crystal, space group, system, theory, remark, substitution energy E_sub [eV]
GeSi3O8, "Cmmm, orthorhombic", "point defect B_{Si} (site 2 of 2), substitution level 1/6", DFT (r2SCAN), -, 6.20
4H-carborundum, "P63mc, hexagonal", "point defect B_{C} (site 1 of 2), substitution level 1/16", DFT (PBE), doubtful, 2.09
BaSeS, "Cc, monoclinic", "point defect As_{S}, substitution level 1/8", DFT (PBEsol), doubtful: it includes the strain energy of another functional's geometry, 1.60
tungsten(IV) selenide, -, "point defect Ga_{W} in a sheet, substitution level 1/12", DFT (PBE), doubtful: it includes the strain energy of another functional's geometry, 3.52
Mg2Zn3O5, "R3m, rhombohedral", "point defect S_{O} (site 2 of 5), substitution level 1/15", MACE-MPA-0 (machine-learned potential), -, 2.43
HgZn3S4, "P-4m2, tetragonal", "point defect Sb_{Hg}, (001) biaxial strain ε_∥ = +1.2% (ordered-cell indexing), 1 of 4 sublattice sites", PET-OMat-S (machine-learned potential), -, 1.28
Zn6S5Se, "P3m1, trigonal", "point defect As_{S} (site 5 of 5), substitution level 1/20", DFT (PBEsol), -, 2.51
W3GeSi5, "Fmm2, orthorhombic", "point defect Al_{Si} (next to 3 Ge, 2 Si and 5 W), substitution level 1/15", PET-OMat-S (machine-learned potential), -, 0.06
GeSi2N4, "P21/m, monoclinic", "point defect Sb_{Ge}, substitution level 1/4", SevenNet-0 (machine-learned potential), -, 2.69
GeCSi6, R3, "Sb substituting for Ge, 1 in 4", DFT (PBE), -, 1.18
In2NAs, "R3m, rhombohedral", "point defect C_{N}, (0001) biaxial strain ε_∥ = -2% (ordered-cell indexing), 1 of 7 sublattice sites", PBE+D3(BJ), doubtful: it includes the strain energy of another functional's geometry, 1.46
Ga2Al2As3P, "Pm, monoclinic", "point defect Zn_{Ga} (next to 2 As and 2 P), substitution level 1/8", PET-OMat-S (machine-learned potential), -, 0.35